DFT results

HfZrO4 (Pc), W on Hf's site next to a vacancy of O, polar orthorhombic phase, Hf and Zr in alternate (001) planes, charge -1, spin 1/2, on the O site with 1 Hf and 2 Zr at a mean 2.11 Å, about C1 symmetry, nucleus: Zr with 6 O at 2.15 to 2.40 Å and 1 W at 2.81 Å, 2.81 Å from the atom with the most spin | HSE (remark: not checked against measurements; this charge is never the stable one; the ground state is unsure) | quadrupole coupling eQVzz/h of ⁹¹Zr: -47.7 MHz | field-gradient asymmetry η: 0.82
bulk GaN (P63mc) in which tin occupies 6.25% of the nitrogen positions (impurity density 2.7×10²¹ cm⁻³), neutral dopants in a periodic supercell, undoped r2SCAN lattice parameters, without SOC | LAK on r²SCAN geometries (remark: not checked against measurements) | shift on doping of the lowest level into which the valence band edge splits (majority spin): -0.642 eV | spectral weight of the lowest level into which the valence band edge splits (majority spin): 8 % | shift on doping of the second-lowest level into which the valence band edge splits (majority spin): -0.138 eV | spectral weight of the second-lowest level into which the valence band edge splits (majority spin): 63 % | shift on doping of the third-lowest level into which the valence band edge splits (majority spin): 2.789 eV | spectral weight of the third-lowest level into which the valence band edge splits (majority spin): 14 %
α-cristobalite SiO2(101) with a single-silanol density of 4.9 nm⁻², band of the symmetric Ru-C stretch of C bonded to O and Ru (one mode per cell) at the reacting site after the step O-H* + RuCpEt(CO)2 → O-Ru(C5H5)(CO)2* + C2H6, 1.6 nm² supercell | rev-vdW-DF2 (remark: the product may have lower forms) | mean length of the stretching bonds: 1.875 Å
molybdenum (Mo) (Im-3m), Ru–Ru solute pair (both atoms on Mo lattice sites), 108-site supercell, r = 2.92 Å, lattice-site spacing 2.73 Å, no neighbours of the host in common | PBEsol on rescaled r²SCAN geometries (remark: the same calculation in r2SCAN missed its lab check on indium's pairs in Cu and Ag) | binding energy (positive if they attract): 0.102 eV
6-coordinate surface site on α-AlF3(01-12), reaction Al* + 3 F* + H2O(g) → Al vacancy + AlF2(OH)(g) + HF(g) at a top Al atom (originally bonded to 6 F), surface unit cell of 1.92 nm² | RPBE//r²SCAN+rVV10 (remark: r2SCAN+rVV10 missed its lab check on which materials etch) | overall reaction energy per atom removed: 3.78 eV
Ge(110), each top Ge atom capped by one H, after adsorption of 2.9 HCl nm⁻², removal of one surface atom as GeHCl2(g), surface unit cell of 1.36 nm² | HSE06//r²SCAN+rVV10 (remark: not checked against measurements; a rebuilt layer, which a real surface needn't reach; an upper bound) | removal energy (at the easiest site found, with any ligands taken from the surface): 2.45 eV
Si(001)-2×1 topped by a layer of Ge and otherwise clean, reaction CH2* → CH* + H* (decomposition of an adsorbed fragment; the group's H moves to a surface Ge atom that is three or more bonds from its site) bridging neighbouring atoms of two dimers in one row (Ge and Ge), 2.36 nm² surface cell | HSE06-D3(BJ)//r²SCAN+rVV10 (remark: its k-points omit Γ, so the gap may be too wide; the surface rearranged as it relaxed) | computed gap of the thin slab with its surface states (before the step): 1.12 eV | highest occupied level of the slab (before the step, relative to vacuum): -5.28 eV | lowest unoccupied level of the slab (before the step, relative to vacuum): -4.16 eV | computed gap of the thin slab with its surface states (at the transition state): 0.85 eV
bare TiN(100), one impact of a neutral 25 eV O atom, incident along the normal, aimed at a point 0.1 Å from the highest Ti atom, on a line that passes 0.10 Å from Ti 0.2 Å below the top and 0.10 Å from N 2.2 Å below the top, slab at 0 K, at the moment of the greatest force on the projectile | r²SCAN (remark: not checked against measurements; the pseudopotentials make the closest collision's repulsion too high; one trajectory, not a mean) | potential energy (relative to the slab at rest and the projectile far away): 20.14 eV
fourth intermediate in the aqueous oxidation of the Ge-Sn bond of GeF3-SnH3 (a cluster model of GeSn) by HO2⁻, 3 further explicit waters, etchant at 1 mol/L, multistep oxidation; at this point: with the bond broken and nothing in its place | B3LYP-D4/C-PCM | Ge-Sn distance (bond to the leaving group): 5.264 Å
pristine (110) facet of Ta, ordered monolayer of the thiol C11H25NS (R-SH → RS* + ½ H2, R = 11-aminoundecyl), 4.35 × 10¹⁴ molecules/cm², 1 per cell | r²SCAN+rVV10 on rev-vdW-DF2 geometries (remark: this kind of calculation missed its lab check; such changes were mostly too negative; its size may be too small, as electrons may leak into the layer) | change in work function on coating: -3.39 eV
α-Ga2O3 (R-3c) with Hf on 6.25% of the Ga sites (2.6×10²¹ cm⁻³), periodic array of neutral dopants, at the undoped r2SCAN lattice, no spin-orbit coupling | TASK on r²SCAN geometries (remark: not checked against measurements) | shift of the valence band edge on doping (aligned at the host's cores): -0.142 eV | spectral weight kept by the valence band edge: 93 % | share of the valence band edge on Hf: 0.2 % | shift of the conduction band edge on doping (aligned at the host's cores): 0.054 eV | spectral weight kept by the conduction band edge: 96 % | share of the conduction band edge on Hf: 1.2 %
bare, unpassivated (111) Cu2O, surface O atom (bonded to Cu, and to C and Al of the adsorbate; 1.2 Å above the adsorbate-free surface's top heavy atom) beside reacted AlMe3 (split into CH3Al (on O), CH3 (on O) and CH3CuO (with CuO from the slab, with no bond to the surface)), at a coverage of 0.81/nm² | r²SCAN+rVV10 (remark: another termination may be more stable; the surface is metastable, as it has a lower form; includes a rearrangement of the slab; other products may be lower) | bond length O-Cu: 2.07 Å | bond length O-C (to the adsorbate): 1.42 Å | bond length O-Al (to the adsorbate): 1.77 Å